DFT results

r2SCAN meta-GGA run on low-density a-InGaZnO4 (ρ = 5.24 g/cm³), O atom (neighbours Ga at 1.84 Å (which has 3 O), Ga at 1.88 Å (4 O), Zn at 2.06 Å (4 O); 2.85 Å from the defect) at an O vacancy (charge +1; the missing O was bonded to 1 Ga and 2 Zn; nearest metals Ga at 1.8 Å, Zn at 2.0 Å, Zn at 2.2 Å, Zn at 3.0 Å and Ga at 3.6 Å) (remark: a learned potential made the glass; this form is never the stable one in HSE06) finished: s-projected atomic spin population (PAW sphere) = 0.006 electrons, np↑ − np↓ within the atomic PAW sphere = 0.031 electrons